Q: What does vdW-DF2 give for Tc2P3 (C2/m)?
A: The D(E) averaged from about 0.2 eV below to about 0.2 eV above EF is 0.297 states/eV per atom.

Q: What does EAM (force field) give for Al₃Ni₂Pt (P3̄m1, No. 164)?
A: The average volume per atom is 14 Å³/atom.

Task: estimate the PBEsol result for a neutral Pt-on-Si antisite in PtGaSi (P4/nmm) (24-atom cell).
Answer: D(E) averaged from about 0.4 eV below to about 0.4 eV above EF 0.376 states/eV per atom

Task: estimate the r2SCAN+rVV10 result for selenium on the iodine site (Se_I) (site 3 of 3) in W₂O₃I₄ (P1̄, No. 2) (1 in 16) (remark: doubtful: the cells may differ in a second way, such as a distortion that only some of them made, so their differences needn't come from the stated change).
Answer: cell length c 8.725 Å

Q: What does PBEsol give for CuUSb₂ (100) (P4/nmm, No. 129) (4.3 Å film)?
A: The E_vac − EF is 4.5 eV.

Q: What does HISS give for the (10-10) surface of Nb4V2Mo3 (P-3m1) (15.5 Å film)?
A: The E_vac − EF is 4.0 eV.

Q: What does r2SCAN+D3(BJ)-ATM give for neutral antisite zirconium on the yttrium sublattice (Zr_Y) (6-fold site) in Zr₂Y₃N₄ (P3̄m1, No. 164) (36-atom cell)?
A: The D(E) averaged from about 0.4 eV below to about 0.4 eV above EF is 0.370 states/eV per atom.

Q: What does PBEsol give for KRuTeO6 (P312) (remark: not the ground state)?
A: The elastic stiffness constant C13 is 19.33 GPa, the elastic stiffness constant C33 is 42.53 GPa, the elastic stiffness constant C44 is 13.91 GPa, the max. atomic spin moment ms is 1.448 Bohr magnetons, the Poisson's ratio νH in the Hill approximation is 0.299 and the longitudinal acoustic velocity (polycrystalline average) is 4.489 km/s.